Simulation summary

At the PET-OMat-S (machine-learned potential) level, VAlBa2O6 [Pmm2] shows a lowest optical phonon at the zone centre (negative if imaginary) of -310.1 cm⁻¹.
At the PET-OMat-S (machine-learned potential) level, a 2D sheet of WTaS4 (biaxial in-plane strain ε = +2.4%) shows a lowest optical phonon at the zone centre (negative if imaginary) of 109.1 cm⁻¹.
At the PET-OMAD-S (machine-learned potential) level, ordered Si0.625Ge0.375 [P-43m] shows a lowest optical phonon at the zone centre (negative if imaginary) of 95.55 cm⁻¹.
At the MACE-MPA-0 (machine-learned potential) level, AlCa3N3 [P4/mmm] shows a lowest optical phonon at the zone centre (negative if imaginary) of 105.5 cm⁻¹.